HgZn₂CdSe₄ (space group #82); HSE06 hybrid DFT; energy of formation: -0.69 eV/atom
Ti₃Cu₈ (space group #12); SevenNet-0 (machine-learned potential); energy of formation: -0.10 eV/atom
Mg2HgZnS4 (space group R3m), R3m order with 10% unlike pairs; HSE06 hybrid DFT; energy of formation: -1.05 eV/atom
GaAlHg₂Ti₂Hf₂ (space group #25); DFT (PBEsol); energy of formation: -0.30 eV/atom